Zn2Au4ScY (space group R-3m, no. 166); DFT (r2SCAN); plasma frequency: 5.87 eV; rms Fermi velocity: 7.57 ×10⁵ m/s; resistivity times mean free path: 11.5 ×10⁻¹⁶ Ω m²; lowest plasma frequency: 4.80 eV; highest plasma frequency: 6.34 eV; resistivity times mean free path along best axis: 10.1 ×10⁻¹⁶ Ω m²
InHfRh2 (space group I4/mmm, no. 139); DFT (r2SCAN); plasma frequency: 4.72 eV; rms Fermi velocity: 7.16 ×10⁵ m/s; resistivity times mean free path: 16.0 ×10⁻¹⁶ Ω m²; lowest plasma frequency: 2.18 eV; highest plasma frequency: 7.58 eV; resistivity times mean free path along best axis: 6.37 ×10⁻¹⁶ Ω m²
rock-salt ytterbium monoxide; DFT (r2SCAN); plasma frequency: 1.24 eV; rms Fermi velocity: 1.30 ×10⁵ m/s; resistivity times mean free path: 56.6 ×10⁻¹⁶ Ω m²
LiAgBr3 (space group Cc); r2SCAN+rVV10; plasma frequency: 1.65 eV; rms Fermi velocity: 2.66 ×10⁵ m/s; resistivity times mean free path: 50.1 ×10⁻¹⁶ Ω m²; lowest plasma frequency: 1.32 eV; highest plasma frequency: 2.11 eV; resistivity times mean free path along best axis: 32.6 ×10⁻¹⁶ Ω m²
Cu4Mg7La3 (space group C2/m, no. 12); DFT (r2SCAN); plasma frequency: 3.10 eV; rms Fermi velocity: 3.47 ×10⁵ m/s; resistivity times mean free path: 19.3 ×10⁻¹⁶ Ω m²; lowest plasma frequency: 2.45 eV; highest plasma frequency: 3.76 eV; resistivity times mean free path along best axis: 13.8 ×10⁻¹⁶ Ω m²
Ga3In4CuBa2 (space group P-4m2, no. 115); DFT (r2SCAN); plasma frequency: 3.82 eV; rms Fermi velocity: 6.35 ×10⁵ m/s; resistivity times mean free path: 22.5 ×10⁻¹⁶ Ω m²; lowest plasma frequency: 2.84 eV; highest plasma frequency: 4.23 eV; resistivity times mean free path along best axis: 18.3 ×10⁻¹⁶ Ω m²
Y8As3PTe3 (space group R-3m, no. 166); r2SCAN+rVV10; plasma frequency: 2.64 eV; rms Fermi velocity: 3.93 ×10⁵ m/s; resistivity times mean free path: 31.6 ×10⁻¹⁶ Ω m²; lowest plasma frequency: 2.03 eV; highest plasma frequency: 2.89 eV; resistivity times mean free path along best axis: 26.6 ×10⁻¹⁶ Ω m²
ordered Zr2Ga2.5Al0.5 (space group P4/m, no. 83); DFT (r2SCAN); plasma frequency: 3.60 eV; rms Fermi velocity: 4.31 ×10⁵ m/s; resistivity times mean free path: 17.7 ×10⁻¹⁶ Ω m²; lowest plasma frequency: 3.09 eV; highest plasma frequency: 3.83 eV; resistivity times mean free path along best axis: 16.4 ×10⁻¹⁶ Ω m²
VMnIrAl (space group F-43m); DFT (r2SCAN); plasma frequency: 1.44 eV; rms Fermi velocity: 3.02 ×10⁵ m/s; resistivity times mean free path: 73.8 ×10⁻¹⁶ Ω m²
PtMgSm (space group P-62m, no. 189); DFT (r2SCAN); plasma frequency: 3.49 eV; rms Fermi velocity: 3.47 ×10⁵ m/s; resistivity times mean free path: 15.5 ×10⁻¹⁶ Ω m²; lowest plasma frequency: 2.89 eV; highest plasma frequency: 4.47 eV; resistivity times mean free path along best axis: 9.94 ×10⁻¹⁶ Ω m²
Fe5Ir6Ga (space group Cmmm); DFT (r2SCAN); plasma frequency: 1.37 eV; rms Fermi velocity: 2.00 ×10⁵ m/s; resistivity times mean free path: 65.9 ×10⁻¹⁶ Ω m²; lowest plasma frequency: 1.30 eV; highest plasma frequency: 1.44 eV; resistivity times mean free path along best axis: 62.1 ×10⁻¹⁶ Ω m²
Ti4AsSe5 (space group C2/m, no. 12); DFT (r2SCAN); plasma frequency: 2.36 eV; rms Fermi velocity: 2.78 ×10⁵ m/s; resistivity times mean free path: 26.4 ×10⁻¹⁶ Ω m²; lowest plasma frequency: 1.46 eV; highest plasma frequency: 3.11 eV; resistivity times mean free path along best axis: 16.4 ×10⁻¹⁶ Ω m²
Sc2Ag2Ga3 (space group Cmcm); DFT (r2SCAN); plasma frequency: 3.60 eV; rms Fermi velocity: 4.07 ×10⁵ m/s; resistivity times mean free path: 16.4 ×10⁻¹⁶ Ω m²; lowest plasma frequency: 2.63 eV; highest plasma frequency: 4.80 eV; resistivity times mean free path along best axis: 9.51 ×10⁻¹⁶ Ω m²
ZnRhNi2 (space group Cmmm, no. 65); DFT (r2SCAN); plasma frequency: 5.90 eV; rms Fermi velocity: 4.29 ×10⁵ m/s; resistivity times mean free path: 6.45 ×10⁻¹⁶ Ω m²; lowest plasma frequency: 5.16 eV; highest plasma frequency: 6.66 eV; resistivity times mean free path along best axis: 5.20 ×10⁻¹⁶ Ω m²
Al3Ga8Ca3 (space group Immm, no. 71); DFT (r2SCAN); plasma frequency: 4.68 eV; rms Fermi velocity: 7.20 ×10⁵ m/s; resistivity times mean free path: 17.6 ×10⁻¹⁶ Ω m²; lowest plasma frequency: 3.84 eV; highest plasma frequency: 5.33 eV; resistivity times mean free path along best axis: 14.8 ×10⁻¹⁶ Ω m²
Zn5Y (space group P6_3/mmc, no. 194); DFT (r2SCAN); plasma frequency: 2.95 eV; rms Fermi velocity: 4.78 ×10⁵ m/s; resistivity times mean free path: 29.3 ×10⁻¹⁶ Ω m²; lowest plasma frequency: 2.94 eV; highest plasma frequency: 2.95 eV; resistivity times mean free path along best axis: 28.9 ×10⁻¹⁶ Ω m²